Computed values

amorphous SiO$_{2}$ surface with an OH density of 4.1 nm⁻², reaction C2H5O* → C2H4 + OH* at a full inhibitor layer of ethanol (bound by EtOH + OH* → C2H5O* + H2O; 3.4 per nm²), in-plane cell area 1.45 nm² / transition-state theory on r2SCAN+rVV10 (remark: this method missed its lab check on layers' densities and losses; one patch of a glass that a learned potential made; the slab has a lower form; with estimated vibrations) / log10 of the net rate per site in s⁻¹, ignoring competing reactions (150 °C): -16.2 / log10 of the net rate per site in s⁻¹, ignoring competing reactions (250 °C): -10.7 / log10 of the net rate per site in s⁻¹, ignoring competing reactions (350 °C): -6.9 / log10 of the net rate per site in s⁻¹, ignoring competing reactions (450 °C): -4.2